| crystal | system | theory | remark | passivation reaction energy (negative if exothermic) exchanging atoms with orthorhombic S8 and H2 molecules (Fermi level at mid-gap of In0.5Ga0.5As) [eV] | passivation energy ΔE_pass with H₂S as precursor and 1/2 H₂ as by-product (negative = exothermic), EF at midgap of In₀.₅Ga₀.₅As [eV] |
|---|---|---|---|---|---|
| As dangling bond (backed by one Al, one Ga and one In) with added SH near the interface of Al2O3 on As-terminated In0.5Ga0.5As(001) | within In₀.₅Ga₀.₅As at 0.8 Å from interface 2, formed by Al₂O₃ and the lower In₀.₅Ga₀.₅As(001) surface terminated by arsenic | HISS | one site in one model; the defect moves or rebonds away from this site; the site was built around H, so may be tight; a lower structure may be missing; the passivant also bonds to other atoms; includes a wider rearrangement of the stack; a nearby site is lower; a lower state of another sort isn't counted; not checked against measurements | -0.55 | -0.05 |